When Au impurity in MoC (No. 187) (element-rich limits at μi = μi(pure element) or where a vacancy formation energy reaches zero, other compounds neglected) is calculated with DFT-r2SCAN (remark: this method missed its lab check; this route is in doubt), the activation energy for C-vacancy-mediated diffusion at equilibrium under Mo-rich conditions, referenced to the most stable site is 7.21 eV and the C-rich equilibrium activation enthalpy of diffusion via V_C, with its most stable site as the zero of energy is 8.49 eV. When Ta(CH3)3Cl2* → Ta(CH3)3Cl* + Cl* on H-precovered, Si-terminated TaSi2(10-12) (13.8 H/nm²) (supercell area of 1.53 nm²) is calculated with r2SCAN+rVV10//rev-vdW-DF2 (remark: the same calculation in rev-vdW-DF2 missed its lab check on clean surfaces' barriers; the surface itself rearranges; it binds differently on the clean surface), the difference in gas-referenced transition-state energy between the covered and clean surfaces (covered − clean) is 1.43 eV. When the etch step SF6(g) → 2 F (each on 2 Hf) + SF4 (on 1 O), with the surface's O-Hf formed, and Hf-O parted (SF6 breaking its S-F bond) on clean m-HfO2(001) (1.06 nm² supercell) is calculated with HSE06-D3(BJ)//r2SCAN+rVV10 (remark: not checked against measurements; the surface is metastable, as it has a lower form), the ΔE‡ relative to the adsorbed state is 1.51 eV, the apparent activation barrier relative to the separated reactants is 1.17 eV, the reverse barrier is 4.71 eV and the max_(i<j) (Ej − Ei) along the reaction path is 1.51 eV. We ran r2SCAN+rVV10 on wurtzite AlN with Mg on 16.7% of the cation sites and Zr on 16.7% of the cation sites ((0001) film at +3% biaxial strain, one quasi-random Al32Mg8Zr8N48 cell, uniform polarization reversal through the layered hexagonal structure) and found that its cell volume per cation at the saddle point is 21.26 Å3, its c/a ratio at the transition state is 1.317 and its theoretical energy band gap (at the transition state) is 1.04 eV. We ran LAK on r2SCAN geometries on α-phase Ga2O3 (space group R-3c) with 6.25% of the Ga atoms replaced by Ce (2.6×10²¹ cm⁻³) (periodic dopants in charge state q = 0, undoped lattice parameters from r2SCAN, w/o SOC) (remark: not checked against measurements; dopant states pin the Fermi level, so the carrier count is an estimate) and found that its mean energy of the minority-spin Ce f level in the conduction band (above the valence band edge) is 6.71 eV, its bottom of the minority-spin Ce f level in the conduction band (above the valence band edge) is 6.31 eV, its top of the minority-spin Ce f level in the conduction band (above the valence band edge) is 7.80 eV, its filling of the minority-spin Ce f level in the conduction band is 0.0 % and its share on Ce of the minority-spin Ce f level in the conduction band is 86 %. We ran optB88-vdW//rev-vdW-DF2 on the reaction Ni(PF3)4* → Ni(PF3)3* + PF3* on the Al/Ni termination of NiAl(110) precovered by PF3 at 1.8 per nm² (supercell area of 1.64 nm²) (remark: the same calculation in rev-vdW-DF2 missed its lab check on clean surfaces' barriers) and found that its ETS − EIS, with the adsorbed reactant as initial state is 1.16 eV, its apparent activation barrier, referenced to the gas-phase reactant is 0.34 eV and its difference in gas-referenced transition-state energy between the covered and clean surfaces (covered − clean) is -0.23 eV. We ran r2SCAN+rVV10 on Hf0.5Zr0.5O2:Ba (Pca2₁, 3.12% cation-site substitution, 1.56% of O sites vacant for charge balance) (in-plane cell vectors of the polar phase's (111) plane scaled by 0% biaxial strain, own orientation of lowest energy, one special quasi-random Zr16Hf15BaO63 cell) (remark: not checked against measurements) and found that its shortest pseudocubic lattice parameter is 5.044 angstrom, its pseudocubic lattice parameter bpc, with apc ≤ bpc ≤ cpc is 5.086 angstrom and its largest of the three pseudocubic cell lengths is 5.270 angstrom. When an O atom (bonded to 2 Ga and 2 Zn; 2.80 Å from the defect) at interstitial H (charge -1; as H on metal; nearest metals Zn at 1.7 Å, Ga at 1.7 Å, Zn at 2.7 Å, Zn at 3.0 Å and Zn at 3.1 Å) in amorphous GaZnO_x (Ga/Zn = 1/2) is calculated with DFT-r2SCAN (remark: not checked against measurements; a learned potential made the glass; usually not the lowest form at this charge; without the cell's charged background, about 0.2 eV higher per unit of positive charge; with the core hole its sign may differ), the initial-state oxygen 1s core-electron binding energy minus its mean value in the film without defects is 0.44 eV and the initial-state contribution to the O 1s binding energy shift, referenced to the same atom with no defect present is 0.37 eV. When the reaction SiH2Cl2 → SiH2Cl* + Cl* (dissociative adsorption) on clean anatase TiO2(101) (cell area 1.16 nm²) is calculated with transition-state theory on rev-vdW-DF2//r2SCAN+rVV10 (remark: r2SCAN+rVV10 missed its lab check on barriers; other bonds change too), the common logarithm of the reaction rate in s⁻¹ per open site under 1 Torr of reactant gas at 200 °C is 4.1, the common logarithm of the reaction rate in s⁻¹ per open site under 1 Torr of reactant gas at 300 °C is 3.6, the common logarithm of the reaction rate in s⁻¹ per open site under 1 Torr of reactant gas at 400 °C is 3.3, the log10 of the rate constant (s⁻¹) for reaction from the adsorbed state at 100 °C is 8.6, the log10 of the rate constant (s⁻¹) for reaction from the adsorbed state at 200 °C is 9.4 and the log10 of the rate constant (s⁻¹) for reaction from the adsorbed state at 300 °C is 9.9. We ran r2SCAN on HSE06 geometries on copper incorporated on the boron sublattice in cubic BN (charge +1, spin 3/2, about Td symmetry, nucleus: B with 4 N at 1.54 to 1.57 Å, 2.61 Å from the atom with the most spin, mean of 12 alike) (remark: the sign means little, as η is near 1) and found that its nuclear quadrupole coupling constant of ¹¹B is -0.25 MHz. When the band of the Si-O stretch of O bonded to Hf and Si (mixed with the symmetric Hf-O stretch of O bonded to Hf and Si; the higher in wavenumber of 2 such; one mode per cell) at the reacting site after the step O-H* + O-HfCl3* → (O)2HfCl2* + HCl (earlier: HfCl4 binds at O-H and loses Cl as HCl) on (2×1)-reconstructed Si(100) surface with each dimer capped by one OH and one H and all OH on the same side of the row (1.2 nm² surface cell) is calculated with DFT-PBEsol (remark: not checked against measurements; the product may have lower forms; rough, from few k-points), the IIR per cell (in-plane, x + y) is 240 km/mol. When an ordered monolayer of the carboxylic acid C12H24O3 (R-COOH → RCOO* + H*, R = 11-hydroxyundecyl, H* on a surface anion) on bare monoclinic ZrO2(-111) (4.51 molecules per nm², 2 per cell) is calculated with BEEF-vdW on rev-vdW-DF2 geometries (remark: this kind of calculation missed its lab check; such changes were mostly too negative), the ΔΦ (vacuum level shift, no band bending) is -1.15 eV.